Calculated properties

compound, symmetry, system, theory, remark, result
In8Te4Se3S, "P3m1, trigonal", "neutral tellurium antisite on the selenium site (site 2 of 3), 48-atom cell, μ_i = μ_i(pure element)", PET-OMAD-S+D3(BJ) (machine-learned potential), -, defect formation energy 0.4 eV
AtCl3, "Cmc21, orthorhombic", -, r2SCAN+D3(BJ), doubtful: it relaxed to a cell whose proportions differ from the given one's by over 8%, volume per atom 32 Å3/atom
lithium lutetium telluride (LiLuTe2), "P-3m1, trigonal", -, HSE06, -, volume per atom 28 Å3/atom
Ta10Ga6C, P-31m, "neutral Ta vacancy (site 2 of 3), 34-atom cell, from the pure elements", PBEsol, -, defect formation energy 1.8 eV
Bi3GaS3Se3, "Pm, monoclinic", -, r2SCAN+rVV10, -, volume per atom 27 Å3/atom
NiWO4 (nickel(II) tungstate), "P21/c, monoclinic", "(001)-oriented surface, 10.0 Å slab", PBEsol, -, γ_surf 1.0 J/m2
V5Mn6Si, Cmmm, -, PET-OMat-S (machine-learned potential), -, bulk modulus 209 GPa
CaSc4NiO8, R3m, "Cl substituting for O (next to 1 Ni and 3 Sc), 1 in 16", TM, -, total spin magnetic moment of the cell 3 μ_B; highest spin moment of any atom 1.594 μ_B
calcium silver sulfide (CaAg2S2), "P-3m1, trigonal", -, N12-SX, -, calculated smallest valence-to-conduction band gap at the same k-point 1.872 eV
tin tantalum oxide (SnTaO3), "C2, monoclinic", "(100)-oriented surface, 5.2 Å slab", HSE06, -, calculated energy gap 1.7 eV
Y-Cu-Zn compound Y3CuZn2, "P4/mmm, tetragonal", "(101)-oriented surface, 13.2 Å slab", r2SCAN, -, γ_surf 1.4 J/m2
magnesium palladium oxide (Mg2PdO4), "Cmmm, orthorhombic", "platinum substitutional on palladium, 1 out of 4", AM05, doubtful: it includes the strain energy of another functional's geometry, energy of substitution -0.2 eV
strontium lead selenide (Sr4PbSe5), "I4/m, tetragonal", "(100)-oriented surface, 4.9 Å slab", HISS+SOC, -, ionization potential 4.5 eV
Mg-Pt-In-Al compound Mg4Pt2InAl, "P-6m2, hexagonal", "(11-20)-oriented surface, 6.7 Å slab", SevenNet-0 (machine-learned potential), -, γ_surf 0.8 J/m2
In6AsSb5, "Amm2, orthorhombic", -, PBEsol, -, unit cell dimension a 17.17 Å; lattice parameter b 5.957 Å; c 6.184 Å
TlF (thallium(I) fluoride), "Pbcm, orthorhombic", "2D sheet, 1-layer-thick film", LDA, -, electron affinity 2.7 eV